{"formula": "Hg4ZnSe2Te3", "sg": "No. 160", "case": "(11-20)-plane biaxial strain: -2%", "xc": "DFT-PBEsol", "lowest zone-center optical phonon frequency (negative if imaginary) [cm⁻¹]": 15.52}
{"formula": "Ni2GeO4", "sg": "No. 227", "case": "(001)-plane biaxial strain: +2%, cell clamped out of plane", "xc": "PET-OMat-S (machine-learned potential)", "lowest zone-center optical phonon frequency (negative if imaginary) [cm⁻¹]": 138.4}
{"formula": "KNaBa2Br6", "sg": "No. 146", "xc": "DFT (r2SCAN)", "lowest zone-center optical phonon frequency (negative if imaginary) [cm⁻¹]": 40.62, "average high-frequency dielectric constant": 2.666, "polarization-averaged long-wavelength refractive index": 1.633, "signed birefringence (n_ε − n_ω)": -0.009}
{"formula": "Ta5Fe", "sg": "No. 123", "case": "(100)-plane biaxial strain: +1.2%", "xc": "EAM (force field)", "lowest zone-center optical phonon frequency (negative if imaginary) [cm⁻¹]": 64.06}
{"formula": "scheelite LaNbO4", "xc": "DFT (r2SCAN)", "lowest zone-center optical phonon frequency (negative if imaginary) [cm⁻¹]": 87.67}
{"formula": "Zn2SiO4-III", "sg": "Pnma", "case": "+3% shear strain between [001] and [010]", "xc": "hybrid DFT (HSE06)", "lowest zone-center optical phonon frequency (negative if imaginary) [cm⁻¹]": 70.17}
{"formula": "MgCu2SiSe4", "sg": "Pmn21", "case": "-1.2% uniaxial strain along [010]", "xc": "DFT (r2SCAN)", "lowest zone-center optical phonon frequency (negative if imaginary) [cm⁻¹]": 45.36, "average high-frequency dielectric constant": 7.046, "polarization-averaged long-wavelength refractive index": 2.654}
{"formula": "In2SrF4", "sg": "I4/mmm", "xc": "DFT (LDA)", "lowest zone-center optical phonon frequency (negative if imaginary) [cm⁻¹]": 62.86, "average high-frequency dielectric constant": 5.854, "polarization-averaged long-wavelength refractive index": 2.419}
{"formula": "W2Ti2S7Se", "sg": "No. 156", "case": "(0001)-plane biaxial strain: -1.5%", "xc": "rVV10", "lowest zone-center optical phonon frequency (negative if imaginary) [cm⁻¹]": 13.50}
{"formula": "IrAlCu2", "sg": "P4mm", "xc": "hybrid DFT (HSE06)", "lowest zone-center optical phonon frequency (negative if imaginary) [cm⁻¹]": 130.8}
{"formula": "Hf3VP4", "sg": "No. 156", "xc": "DFT (r2SCAN)", "remark": "doubtful", "lowest zone-center optical phonon frequency (negative if imaginary) [cm⁻¹]": 85.71}
{"formula": "MgCu", "sg": "No. 123", "case": "constrained to the MgNi lattice", "xc": "DFT (LDA)", "lowest zone-center optical phonon frequency (negative if imaginary) [cm⁻¹]": 286.1}